First-principles data

TiSiC$_{2}$(11$\bar{2}$0) surface [P3m1, no. 156], 4.9 Å film by RPBE (remark: doubtful: it includes the strain energy of another functional's geometry) → surface energy σ 1.82 J/m^2
Ga3PAs2 [Cm], Ge substituting for P, 1 in 6 by GGA-PBEsol (remark: doubtful: it includes the strain energy of another functional's geometry) → ΔE$_{sub}$ 1.36 eV
ordered Ge$_{0.125}$Si$_{0.875}$ [Cm, no. 8] by GFN1-xTB (tight binding) → calculated widest gap in the density of states around E$_{F}$ 0.278 eV, calculated E$_{LUMO}$ − E$_{HOMO}$ 0.278 eV
NaCu$_{4}$SO$_{3}$ [P3m1, no. 156] by MACE-MPA-0 (machine-learned potential) → arithmetic mean of the Voigt and Reuss shear moduli 17.23 GPa, Young's modulus (Voigt–Reuss–Hill average) 47.63 GPa, ω$_{max}$(Γ) of the simulation cell 599.1 cm^-1, Poisson's ratio (Voigt–Reuss–Hill average) 0.382, v$_{L}$ (polycrystal) 4.168 km s⁻¹, shear sound speed (polycrystalline) 1.823 km s⁻¹
ZnSb2 [Pa-3], (001) surface, 9.8 Å film by DFT-LDA → average DOS within approximately ±0.2 eV of the Fermi level 0.341 states/eV per atom
FeCo2Ni5 [Pm] by GGA-PBEsol → cell volume per atom 10.5 Å3/atom
half-Heusler MgNiBi(110) surface, 11.1 Å film by r²SCAN → electron work function 4.16 eV
ZnPb$_{2}$SnO$_{5}$ [P3m1, no. 156] by rev-vdW-DF2 → cell parameter a 3.349 Å, c lattice constant 14.85 Å